| crystal | space group | case | method | remark | result |
|---|---|---|---|---|---|
| VWPt6 | P-6m2 | Ni substituting for Pt (site 2 of 2), 1 in 18 | r2SCAN | - | cell parameter a 5.470 Å; lattice constant c 4.570 Å; mean distance between the dopant and its 12 nearest neighbours 2.719 Å; relative change in volume per atom -1.211 % |
| RbNa5As2 | Immm | (010) surface, 13.4 Å film | HSE06 | - | specific surface energy 0.3 J/m² |
| MgPd2Pt | P4/mmm | Au_Pd defect, 1 in every 16 substituted | HSE06 | - | substitution energy 0.1 eV |
| Bi2Ge2Se5 | P-3m1 | freestanding sheet, layer number N = 1 | rev-vdW-DF2 | - | ionization potential 5.7 eV |
| Al7Cu | P1 | neutral V_Al defect (next to 11 Al and 1 Cu), 32-atom host supercell | LDA | - | density of states N(E) averaged over approximately EF ± 0.4 eV 0.349 states/eV per atom |
| MgYGe | I4/mmm | (001) surface, 22.7 Å film | PBEsol | - | specific surface energy 1.0 J/m² |
| PdPuZn | Imma | - | HSE06 | doubtful: it includes the strain energy of another functional's geometry | alloy formation enthalpy from the Fd-3m parent compounds PuZn2 and PuPd2 -167.5 meV atom⁻¹ |
| BaTiN2 | P4/nmm | neutral N vacancy (4-fold site), 32-atom cell | r2SCAN+D3(BJ) | - | calculated maximum gap around the Fermi energy 0.355 eV; calculated ε(lowest unoccupied) − ε(highest occupied) 0.000 eV |
| Mg2SeI2 | - | sheet | TASK | - | ionization potential 6.6 eV |
| HfTe5 | Cm | freestanding sheet, 2-layer slab | rVV10 | doubtful | ionization potential 4.8 eV |
| Ru5Sc4W | P4/mmm | (110) facet, thickness t = 8.9 Å | PET-MAD-S 1.6 (machine-learned potential) | - | specific surface energy 2.3 J/m² |
| HfNiSi3 | Cmmm | (100) facet, thickness t = 7.7 Å | HISS | doubtful: it includes the strain energy of another functional's geometry | specific surface energy 1.6 J/m² |
| CoHfRuSc | F-43m | (110) facet, thickness t = 8.9 Å | HSE06 | doubtful: it includes the strain energy of another functional's geometry | specific surface energy 2.4 J/m² |
| Be2Cd2STe3 | Pmm2 | - | HSE06 | - | V/N 26 Å³/atom |
| Mg2In9Bi | P4/mmm | - | PBEsol | - | density of states N(E) averaged over approximately EF ± 0.4 eV 0.429 states/eV per atom |
| BaBiCa2Na3Sb2 | Amm2 | - | PBEsol | - | hole effective mass (harmonic mean over directions) 0.252 m0; alloy formation enthalpy from the P-62m parent compounds Na3Ba3Sb2Bi and Na3Ca3Sb2Bi 4.503 meV atom⁻¹ |